* C₁₈H₁₀F₈ (space group No. 2): r2SCAN+rVV10 heat of formation -0.50 eV per atom
* Pd₆AgZn (space group No. 123): r²SCAN principal component of the electric field gradient at the silver site 0.34 ×10²¹ V/m², Ag-site field-gradient asymmetry parameter 0.00, principal component of the electric field gradient at the zinc site -0.47 ×10²¹ V/m², Zn-site field-gradient asymmetry parameter 0.00, unsigned quadrupole coupling constant (QCC) of Zn 1.38 MHz, highest ν_NQR(Zn) 0.413 MHz
* NaPr₂(SO₄)₂F₃ (space group No. 15): r²SCAN Pugh's ratio B/G 2.03, longitudinal sound velocity vL 5.80 km s⁻¹, shear wave velocity 3.16 km s⁻¹, average acoustic velocity 3.53 km s⁻¹, Debye characteristic temperature 452 K, amorphous limit of the lattice thermal conductivity 1.2 W/m·K
* Li₂HgSiTe₄ (space group No. 121): r2SCAN+rVV10 shifted to the HSE06 gap calculated absorption edge offset above Eg 0.09 eV, absorption threshold for vertical transitions at α = 10 μm⁻¹ 2.35 eV, direct absorption coefficient at 589 nm 5.0 per μm, ideal PCE at 0.5 μm absorber thickness (direct transitions only) 27.1 %